Formula, Space group, Case, Theory, Remark, Result, measured
CsAlBrF2, Imm2, on the lattice of CsTlBrF2, PBE, -, calculated bandgap energy 2.73 eV, -
La2SiGeO7, Cm, -, PBEsol, -, average electron effective mass 0.52 m_0, -
PdSO, "R3m, #160", -, PBE+D3(BJ), without LO-TO splitting, maximum zone-center phonon frequency (no LO-TO splitting) 448 cm-1, -
Ga2AlNP2, "Imm2, #44", -, PET-OMat-S (machine-learned potential), -, lowest zone-center optical phonon frequency (negative if imaginary) 94.22 cm-1, -
GeSiCSn, Cm, +3% biaxial strain in the (001) plane, LDA, -, atomic volume 18.2 A^3/atom, -
NbTi3Si2Ge2, "Pmmm, #47", +0.75% uniaxial strain parallel to [001], PBE, -, longest Ge–X distance (X = first-shell neighbor) 2.982 Å; average lateral strain -0.309 %, -
Mn9PtNi2, P4/mmm, -, PET-OMat-S (machine-learned potential), not the ground state, single-crystal elastic constant C44 130.0 GPa; Poisson's ratio from the Hill-averaged bulk and shear moduli 0.232; v_L (polycrystal) 5.397 km s⁻¹; transverse sound velocity v_t of the polycrystalline aggregate 3.187 km s⁻¹; θ_D from the mean sound velocity 461.1 K, -
Ni2AsBi, "P-6m2, #187", -, PBEsol, -, electronic DOS in a window of about ±0.2 eV centered on the Fermi energy 0.606 states/eV per atom; average electron speed at the Fermi level 5.603 10⁵ m/s, -
rock-salt ScP, Fm-3m, -, PBEsol, -, calculated bandgap energy 0.00 eV, band gap = 1.1 eV
Y2GaInN4, "I-4m2, #119", -, PBE, -, harmonic average of the effective mass of holes over crystal directions 0.822 m_0, -
Cs2HfI6, Fm-3m, +2% biaxial strain in the (110) plane, PBEsol, -, direction-averaged optical dielectric constant 4.329; directionally averaged long-wavelength refractive index 2.081, -
TiSi3O8, Cmmm, -2.4% biaxial strain in the (100) plane, PET-OMAD-S (machine-learned potential), -, atomic volume 8.2 A^3/atom, -
HgZnS2, "R3m, #160", -, AM05, -, atomic volume 22.2 A^3/atom, -
BaFe2S4, I4/m, -0.5% uniaxial strain along [001], LAK, -, calculated bandgap energy 0.00 eV, -
Co2PtNi2, "R-3m, #166", biaxially strained by +1.6% in the (0001) plane, PBEsol, -, atomic volume 11.9 A^3/atom, -
Ta2NbAl6, "C222, #21", -, optB88-vdW, -, electronic DOS in a window of about ±0.2 eV centered on the Fermi energy 0.738 states/eV per atom, -